| formula | space group | case | method | remark | result |
|---|---|---|---|---|---|
| In2S2Se | R-3m | sheet, 2 layers | MACE-MPA-0+D3(BJ) (machine-learned potential) | doubtful: the cells may differ in a second way, such as a distortion that only some of them made, so their differences needn't come from the stated change | cleavage energy 0.40 J m⁻² |
| (11-20) AuInSc surface | P-6m2 | t_film = 9.3 Å | r²SCAN+SOC | - | N(E) within ~0.2 eV of EF 0.851 states/eV per atom |
| Ga3Mo | P4_2/mnm | neutral Ga antisite on the Mo site, in the gallium-rich limit, using a cell of 32 atoms | r2SCAN meta-GGA | - | formation energy 1.13 eV |
| Cu2RhSc | P4/mmm | neutral Rh antisite on the Cu site, calculated in a cell of 32 atoms | HSE06 hybrid DFT | - | N(E) within ~0.4 eV of EF 0.133 states/eV per atom |
| Bi2CaMn2 | P-3m1 | Fe at the Mn position, substitution level 1/12 | HSE06 hybrid DFT | doubtful: the moment doesn't fit the electron count, so bands are partly filled on this k-mesh | theoretical widest DOS gap near the Fermi level EF 0.686 eV; theoretical ε(lowest unoccupied) − ε(highest occupied) 0.000 eV; total spin magnetic moment of the cell 2 μ_B; largest on-site spin moment 4.436 μ_B |
| FePdNi4 | C2/m | (100) surface, 11.3 Å film | r2SCAN meta-GGA | - | γ_surf 2.39 J m⁻² |
| La2Au3Zn6 | P31m | neutral Zn vacancy (8-fold site), 33-atom cell | HSE06 hybrid DFT | - | N(E) within ~0.4 eV of EF 0.510 states/eV per atom |
| GeSi2Sn | I2_12_12_1 | Ga at the Si position (next to 2 Ge and 2 Si), substitution level 1/16 | PET-OMat-S (machine-learned potential) | - | ΔE_sub -0.09 eV |